corundum (aluminum(III) oxide), sodium at an interstitial site, direction-averaged, defect charge +1, carrier-phonon scattering not included by PBEsol (partly with r²SCAN force constants) + T-matrix and Boltzmann transport (remark: the same calculation in r2SCAN missed its lab check on dopants that give free carriers; the defect's scattering is probably a little low) => phonon thermal conductivity at 300 K and a defect density of 1 × 10¹⁷ cm⁻³ 36.5 W/m·K, phonon heat conductivity for 1 × 10¹⁸ defects per cubic centimetre at 300 K 36.4 W/m·K, lattice thermal conductivity κl (300 K, 1e19 defects/cm³) 35.8 W/m·K, lattice thermal conductivity at 300 K for a defect concentration of 1 × 10²⁰ cm⁻³ 31.5 W/m·K, lattice thermal conductivity κL (300 K, 1e21 defects/cm³) 20.5 W/m·K
wurtzite ZnO in P63mc, Ni on Zn's site, charge +1, 3 unpaired electrons, no free-carrier scattering, 1e20 defects/cm³, averaged over directions by PBEsol (partly with r²SCAN force constants) + T-matrix and Boltzmann transport (remark: the same calculation in r2SCAN missed its lab check on dopants that give free carriers; leaves out scattering by the defect's spin or reorientation) => lattice thermal conductivity at 300 K with defect scattering from the mass difference only 46.2 W/m·K
wurtzite gallium mononitride, lead at the gallium position, defects of charge +1 at 1×10²⁰ cm⁻³, no scattering by free electrons or holes, mean over crystal directions by HSE06 (partly with r²SCAN force constants) + T-matrix and Boltzmann transport (remark: the same calculation in r2SCAN missed its lab check on dopants that give free carriers; from a small supercell, whose images affect the defect strongly) => lattice thermal conductivity at 300 K with defect scattering from the mass difference only 107 W/m·K
wurtzite aluminium nitride, iron at the aluminum position, q = -1, S = 4/2, n_def = 1×10²⁰ cm⁻³, without phonon–carrier scattering, orientational average by HSE06 (partly with r²SCAN force constants) + T-matrix and Boltzmann transport (remark: the same calculation in r2SCAN missed its lab check on dopants that give free carriers; the defect's scattering is probably a little low; leaves out scattering by the defect's spin or reorientation) => κph at 300 K for a 20 nm phonon-boundary scattering length 28.9 W/m·K, κph at 300 K for a 100 nm phonon-boundary scattering length 59.1 W/m·K, κph at 300 K for a 1000 nm phonon-boundary scattering length 92.4 W/m·K